Simulation summary

We ran r2SCAN+rVV10//rev-vdW-DF2 on AlCpCl2 adsorbed on Al-terminated D023-ZrAl3(110) (remark: the same calculation in rev-vdW-DF2 missed its lab check on binding energies) and found that its harmonic Gibbs free energy of adsorption at 10 Pa and 200 °C is -0.96 eV, its harmonic Gibbs free energy of adsorption at 10 Pa and 300 °C is -0.69 eV and its harmonic Gibbs free energy of adsorption at 10 Pa and 400 °C is -0.42 eV.

When Al(CH3)Cl2 adsorbate on NiAl(100), Al-terminated is calculated with RPBE//rev-vdW-DF2 (remark: the same calculation in rev-vdW-DF2 missed its lab check on binding energies), the harmonic Gibbs free energy of adsorption at 10 Pa and 200 °C is -0.39 eV, the harmonic Gibbs free energy of adsorption at 10 Pa and 300 °C is -0.13 eV and the harmonic Gibbs free energy of adsorption at 10 Pa and 400 °C is 0.13 eV.

When adsorbed SiCl2F2 on Si/Ti-terminated Ti5Si3(0001) is calculated with r2SCAN+rVV10//rev-vdW-DF2 (remark: the same calculation in rev-vdW-DF2 missed its lab check on binding energies; run without spin, with rev-vdW-DF2's change with spin added; the program warned about an electronic state), the harmonic Gibbs free energy of adsorption at 10 Pa and 200 °C is -0.96 eV, the harmonic Gibbs free energy of adsorption at 10 Pa and 300 °C is -0.70 eV and the harmonic Gibbs free energy of adsorption at 10 Pa and 400 °C is -0.45 eV.

We ran optB88-vdW//rev-vdW-DF2 on adsorbed RuCl4 on Al/Ru-terminated RuAl(110) (remark: the same calculation in rev-vdW-DF2 missed its lab check on binding energies) and found that its harmonic Gibbs free energy of adsorption at 10 Pa and 200 °C is -4.39 eV, its harmonic Gibbs free energy of adsorption at 10 Pa and 300 °C is -4.10 eV and its harmonic Gibbs free energy of adsorption at 10 Pa and 400 °C is -3.81 eV.

We ran r2SCAN+rVV10//rev-vdW-DF2 on SiHF3 adsorbed on Si-terminated HfSi(210) (axes b < c < a) (remark: the same calculation in rev-vdW-DF2 missed its lab check on binding energies; some starts fell apart, so it may be short-lived) and found that its harmonic Gibbs free energy of adsorption at 10 Pa and 200 °C is 0.04 eV, its harmonic Gibbs free energy of adsorption at 10 Pa and 300 °C is 0.30 eV and its harmonic Gibbs free energy of adsorption at 10 Pa and 400 °C is 0.55 eV.

We ran rev-vdW-DF2 on CH3CH2CH2CH3 on Al/Cu-terminated θ-CuAl2(101) (remark: this method missed its lab check on binding energies) and found that its harmonic Gibbs free energy of adsorption at 10 Pa and 200 °C is 0.76 eV, its harmonic Gibbs free energy of adsorption at 10 Pa and 300 °C is 0.98 eV and its harmonic Gibbs free energy of adsorption at 10 Pa and 400 °C is 1.19 eV.

When CH3CH2CH3 on the (111) surface of platinum is calculated with r2SCAN+rVV10//rev-vdW-DF2 (remark: the same calculation in rev-vdW-DF2 missed its lab check on binding energies), the harmonic Gibbs free energy of adsorption at 10 Pa and 200 °C is 0.51 eV, the harmonic Gibbs free energy of adsorption at 10 Pa and 300 °C is 0.73 eV and the harmonic Gibbs free energy of adsorption at 10 Pa and 400 °C is 0.94 eV.